DFT results

When the aqueous cleavage of the Si-Ge bond of Si(GeH3)(OH)2-GeH3 (a cluster model of SiGe) by water (4 further explicit waters, in pure water, associative path) is calculated with r2SCAN-D4/SMD//B3LYP-D4 (remark: this method missed its lab check; the change with temperature is unreliable; ωB97M-V's barriers for Ge and SiGe are far above those from measured etch rates), the log10 of the per-bond transition state theory rate in s⁻¹ at 80 °C in pure H2O is 2.8 and the log10 of the per-bond transition state theory rate in s⁻¹ at 160 °C in pure H2O is 2.9.